Simulation summary

| crystal | symmetry | method | mean atoms-in-molecules (AIM) charge on Y [e] | mean atoms-in-molecules (AIM) charge on Pd [e] | mean atoms-in-molecules (AIM) charge on Cu [e] | mean atoms-in-molecules (AIM) charge on Sn [e] |
|---|---|---|---|---|---|---|
| YPdCuSn<sub>2</sub> | I-4m2 | r2SCAN | 1.70 | -0.83 | -0.20 | -0.34 |